According to rev-vdW-DF2, cadmium thiogallate (CdGa2S4) (-1.5% uniaxial strain along [100]) has a calculated direct gap E_g,dir of 2.067 eV. In the lab, unstrained CdGa2S4 (thiogallate, I-4) shows a smallest direct gap of 3.25 eV (300 K, forbidden transition, optical).

At the DFT-r2SCAN level, Cd3SeTe2 in C222 (-3% biaxial strain in the (100) plane) shows a calculated direct gap E_g,dir of 0.562 eV.

At the DFT-r2SCAN level, Ca2OsH6 (calcium osmium hydride) in Fm-3m (on the lattice of Sr2OsH6) shows a calculated direct gap E_g,dir of 2.874 eV.

At the HSE06@PBE level, monoclinic O3W in P2_1/c (+1.6% uniaxial strain along [001]) (remark: doubtful: the cells may differ in a second way, such as a distortion that only some of them made, so their differences needn't come from the stated change) shows a calculated direct gap E_g,dir of 2.671 eV. Experimentally, unstrained O3W (P21/c) has a smallest direct gap of 3.5 eV (direct optical gap, photoelectrochemical).